gas-phase reaction e + Si2HCl5 → SiHCl2⁺ + SiCl3 + 2e, parent molecule: pentachlorodisilane; CCSD(T)//ωB97X-D3(BJ) (remark: not checked against measurements); thermochemical threshold energy at 0 K: 11.10 eV
the gas-phase dissociative ionization e⁻ + Ni(OMe)2 → Ni(OMe)⁺ + OCH3 + 2 e⁻; CCSD(T)//ωB97X-D3(BJ) (remark: not checked against measurements); thermochemical threshold energy at 0 K: 11.76 eV
reaction AlCl3(NH3)(g) + e⁻ → AlCl2(NH3)(g) + Cl⁻(g); B2GP-PLYP-D3(BJ)//ωB97X-D3(BJ) (remark: not checked against measurements); thermochemical threshold energy at 0 K: 1.81 eV
gas-phase dissociative electron attachment e⁻ + MoCp2Me2 → MoCp2Me + CH3⁻; PBE0-D3(BJ)//ωB97X-D3(BJ) (remark: not checked against measurements); thermochemical threshold energy at 0 K: 1.86 eV
gas-phase dissociative ionization e⁻ + Si(O)HMe → Si(O)H + CH3⁺ + 2 e⁻; r²SCAN-D4//ωB97X-D3(BJ) (remark: not checked against measurements); thermochemical threshold energy at 0 K: 13.46 eV
ionizing electron–MoBr(CO)4 collision in the gas phase that yields the MoBr(CO)3 cation, a neutral CO fragment and 2 free electrons; B2GP-PLYP-D3(BJ)//ωB97X-D3(BJ) (remark: not checked against measurements); thermochemical threshold energy at 0 K: 9.57 eV
the gas-phase dissociative electron attachment e⁻ + YHCl2 → YHCl + Cl⁻; ωB97M-V//ωB97X-D3(BJ) (remark: not checked against measurements); thermochemical threshold energy at 0 K: 1.83 eV
gas-phase dissociative electron attachment e⁻ + InH2(NMe2) → InH2⁻ + NMe2; ωB97M-V//ωB97X-D3(BJ) (remark: not checked against measurements); thermochemical threshold energy at 0 K: 1.34 eV
gas-phase ion-pair formation e⁻ + Ti(vinyl)(OMe)3 → Ti(OMe)3⁺ + C2H3⁻ + e⁻; r²SCAN-D4//ωB97X-D3(BJ) (remark: not checked against measurements); thermochemical threshold energy at 0 K: 8.71 eV
e + Pd(O2CH) → Pd+ + O2CH- + e (ion-pair production, gas phase); B2GP-PLYP-D3(BJ)//ωB97X-D3(BJ) (remark: not checked against measurements); thermochemical threshold energy at 0 K: 7.74 eV
gas-phase dissociative electron attachment e⁻ + GeEt2 → GeEt + C2H5⁻; ωB97M-V//ωB97X-D3(BJ) (remark: not checked against measurements); thermochemical threshold energy at 0 K: 2.78 eV
the gas-phase ion-pair formation e⁻ + Ba(OH)2 → Ba(OH)⁺ + OH⁻ + e⁻; CCSD(T)//ωB97X-D3(BJ) (remark: not checked against measurements); thermochemical threshold energy at 0 K: 7.25 eV
gas-phase dissociative electron attachment e⁻ + SnCl3(dmae) → SnCl2(dmae)⁻ + Cl, dmae: 2-dimethylaminoethoxo; B2GP-PLYP-D3(BJ)//ωB97X-D3(BJ) (remark: not checked against measurements); thermochemical threshold energy at 0 K: 0.48 eV
gas-phase ion-pair dissociation e⁻ + SiFI3 → SiFI2⁺ + I⁻ + e⁻; B2GP-PLYP-D3(BJ)//ωB97X-D3(BJ) (remark: not checked against measurements); thermochemical threshold energy at 0 K: 7.57 eV
gas-phase ion-pair formation e⁻ + VO(OMe)2 → V(OMe)2⁺ + O⁻ + e⁻; B2GP-PLYP-D3(BJ)//ωB97X-D3(BJ) (remark: not checked against measurements); thermochemical threshold energy at 0 K: 11.92 eV
the gas-phase ion-pair formation e⁻ + ZnH(NH2) → ZnH⁺ + NH2⁻ + e⁻; B2GP-PLYP-D3(BJ)//ωB97X-D3(BJ) (remark: not checked against measurements); thermochemical threshold energy at 0 K: 10.82 eV
the gas-phase dissociative electron attachment e⁻ + Si(SiH3)F3 → Si(SiH3)F2 + F⁻; r²SCAN-D4//ωB97X-D3(BJ) (remark: not checked against measurements); thermochemical threshold energy at 0 K: 3.40 eV
electron-attachment-induced CO loss from gas-phase RuBr(CO)3 giving RuBr(CO)2⁻; ωB97M-V//ωB97X-D3(BJ) (remark: not checked against measurements; unsure, as CCSD(T) disagrees); thermochemical threshold energy at 0 K: -1.34 eV
electron-induced ion-pair dissociation of gaseous FeF2(CO)3 into CO⁺ and FeF2(CO)2⁻; PBE0-D3(BJ)//ωB97X-D3(BJ) (remark: not checked against measurements; a ground state's spin is unsure); thermochemical threshold energy at 0 K: 12.17 eV
process e⁻ + Al(NH2)3 → Al(NH2)2 + NH2⁻ (dissociative attachment, gas phase); ωB97M-V//ωB97X-D3(BJ) (remark: not checked against measurements); thermochemical threshold energy at 0 K: 4.03 eV
gas-phase dissociative electron attachment e⁻ + AsH2(iPr) → AsH(iPr) + H⁻; r²SCAN-D4//ωB97X-D3(BJ) (remark: not checked against measurements); thermochemical threshold energy at 0 K: 2.34 eV
gas-phase ion-pair formation e⁻ + Fe(C4H6) → Fe⁻ + 1,3-C4H6⁺ + e⁻, ligand: butadiene; PBE0-D3(BJ)//ωB97X-D3(BJ) (remark: not checked against measurements); thermochemical threshold energy at 0 K: 9.63 eV
ionizing collision of an electron with a free RuH2 molecule producing RuH + H⁺ + 2e; PBE0-D3(BJ)//ωB97X-D3(BJ) (remark: not checked against measurements); thermochemical threshold energy at 0 K: 16.14 eV
gas-phase dissociative ionization e⁻ + MeNH2 → CH2NH2 + H⁺ + 2 e⁻, parent molecule: methylamine; B2GP-PLYP-D3(BJ)//ωB97X-D3(BJ) (remark: this method's mean absolute error is over its lab check's limit); thermochemical threshold energy at 0 K: 17.40 eV
gas-phase dissociative electron attachment e⁻ + ZnCpEt → ZnCp + C2H5⁻; B2GP-PLYP-D3(BJ)//ωB97X-D3(BJ) (remark: not checked against measurements); thermochemical threshold energy at 0 K: 3.08 eV
process e⁻ + AlF(OH) → AlF + OH⁻ (dissociative attachment, gas phase); r²SCAN-D4//ωB97X-D3(BJ) (remark: not checked against measurements); thermochemical threshold energy at 0 K: 1.90 eV
ionizing collision of an electron with a free AlCl(SH) molecule producing Al(SH) + Cl⁺ + 2e; ωB97M-V//ωB97X-D3(BJ) (remark: not checked against measurements); thermochemical threshold energy at 0 K: 16.15 eV
gas-phase dissociative ionization e⁻ + MoOCl(OiPr) → MoOCl + OiPr⁺ (rearranged) + 2 e⁻; ωB97M-V//ωB97X-D3(BJ) (remark: not checked against measurements); thermochemical threshold energy at 0 K: 9.75 eV
gas-phase dissociative electron attachment e⁻ + AlHMeCl → AlHMe⁻ + Cl; PBE0-D3(BJ)//ωB97X-D3(BJ) (remark: not checked against measurements); thermochemical threshold energy at 0 K: 4.25 eV
gas-phase dissociative ionization e⁻ + AuMe3(PMe3) → AuMe3⁺ + PMe3 + 2 e⁻; ωB97M-V//ωB97X-D3(BJ) (remark: not checked against measurements); thermochemical threshold energy at 0 K: 10.02 eV
the gas-phase ion-pair formation e⁻ + InMe2(nBu) → InMe2⁻ + nBu⁺ (rearranged) + e⁻; B2GP-PLYP-D3(BJ)//ωB97X-D3(BJ) (remark: not checked against measurements); thermochemical threshold energy at 0 K: 8.33 eV
the gas-phase dissociative electron attachment e⁻ + Ta(NH2)2 → Ta(NH2) + NH2⁻; CCSD(T)//ωB97X-D3(BJ) (remark: not checked against measurements); thermochemical threshold energy at 0 K: 3.65 eV